Computed values

PBEsol run on Si: silicon with 1 Cu, 1 Si and 2 H added, in charge state +1, structure 04d5fa finished: relative energy (starting structure = 0) = -0.38 eV